Calculated properties

Compound & Space group & System & Functional & Remark & Highest zone-center phonon [cm-1] \\
\hline
LaN$_{2}$Ti & R$\bar{3}$m, No. 166 & - & HSE06 & without LO-TO splitting & 603 \\
B$_{4}$CO$_{4}$ & I$\bar{4}$, No. 82 & at 2.5 GPa & r²SCAN & without LO-TO splitting & 1184 \\